With DFT-PBEsol, we obtain for trigonal ordered CdS$_{0.5}$Te$_{0.5}$ (P3m1) (ε$_{biax}$ = +3% in the (0001) plane, all other strains zero) an energy relative to the unstrained cell of 16.43 meV/atom and a mean in-plane stress, positive in tension of 2.817 GPa. Calculations on monoclinic ordered Ta$_{0.5}$Nb$_{0.5}$As$_{0.25}$P$_{0.75}$ (C2) (-2% [100] uniaxial strain) with DFT-PBE yield an energy relative to the unstrained cell of 7.923 meV/atom and a uniaxial stress, positive in tension of -7.717 GPa. Calculations on orthorhombic ordered W$_{0.5}$Mo$_{0.5}$N (Pmm2) (+3% (001) biaxial strain) with PET-OMAD-S (machine-learned potential) yield an energy relative to the unstrained cell of 33.62 meV/atom and a mean in-plane stress, positive in tension of 17.98 GPa. With SevenNet-0 (machine-learned potential), we obtain for orthorhombic Co$_5$Cu$_3$ (Fmm2) (-1% (010) biaxial strain) an energy relative to the unstrained cell of 1.975 meV/atom and a mean in-plane stress, positive in tension of -2.827 GPa. Calculations on wurtzite GaN (P63mc) (+1.5% uniaxial strain along [11-20]) with DFT-PBEsol yield an energy relative to the unstrained cell of 2.258 meV/atom and a uniaxial stress, positive in tension of 4.185 GPa. With PET-MAD-S 1.6 (machine-learned potential), we obtain for GeSiO4 (C2) (-0.75% uniaxial strain along [100]) an energy relative to the unstrained cell of 0.170 meV/atom and a uniaxial stress, positive in tension of -0.465 GPa. Calculations on monoclinic YLuSi$_2$O$_7$ (C2) (+0.8% [001] uniaxial strain) with PET-MAD-S 1.6 (machine-learned potential) yield an energy relative to the unstrained cell of 0.318 meV/atom and a uniaxial stress, positive in tension of 1.000 GPa. With DFT-PBEsol, we obtain for orthorhombic WMo$_2$Si$_6$ (C222) (-1% (010) biaxial strain) an energy relative to the unstrained cell of 4.563 meV/atom and a mean in-plane stress, positive in tension of -5.464 GPa. With PET-OMat-S (machine-learned potential), we obtain for trigonal YbMg$_2$Sb$_2$ (P$\bar{3}$m1) (-1.5% (0001) biaxial strain) (remark: doubtful: it relaxed to a cell whose proportions differ from the given one's by over 8%) an energy relative to the unstrained cell of 3.286 meV/atom and a mean in-plane stress, positive in tension of -1.311 GPa. With PBE+D3(BJ), we obtain for orthorhombic ordered W$_{0.5}$Mo$_{0.5}$Se$_2$ (Pmmn) (+1% [010] uniaxial strain) an energy relative to the unstrained cell of 0.375 meV/atom and a uniaxial stress, positive in tension of 0.592 GPa. With CHGNet 0.3.0 (machine-learned potential), we obtain for a two-dimensional structure of NbWS$_4$ (ε$_{biax}$ = +2% in plane) an energy relative to the unstrained cell of 7.800 meV/atom and a mean in-plane stress, positive in tension of 2.013 N/m. With DFT-r2SCAN, we obtain for orthorhombic ordered Ta$_{0.5}$Nb$_{0.5}$As (Imm2) (ε$_{biax}$ = +1% in the (001) plane, all other strains zero) an energy relative to the unstrained cell of 4.569 meV/atom and a mean in-plane stress, positive in tension of 4.313 GPa. Calculations on orthorhombic ordered Ba$_{0.5}$Sr$_{0.5}$TiO$_3$ (Imm2) (+1.5% (001) biaxial strain) with rigid-ion Morse (force field) (remark: doubtful) yield an energy relative to the unstrained cell of 5.923 meV/atom and a mean in-plane stress, positive in tension of 4.952 GPa. With DFT-PBE, we obtain for monoclinic CsLiH$_4$SO$_5$ (Cm) (+1.5% (001) biaxial strain) an energy relative to the unstrained cell of 0.550 meV/atom and a mean in-plane stress, positive in tension of 0.693 GPa. With EAM (force field), we obtain for FeCo6Pt7 (P4/mmm) (-0.5% biaxial strain in the (001) plane) an energy relative to the unstrained cell of 0.332 meV/atom and a mean in-plane stress, positive in tension of -0.830 GPa. With DFT-PBE, we obtain for zinc-blende InSb (F-43m) (-2% uniaxial strain along [110]) an energy relative to the unstrained cell of 2.320 meV/atom and a uniaxial stress, positive in tension of -1.058 GPa.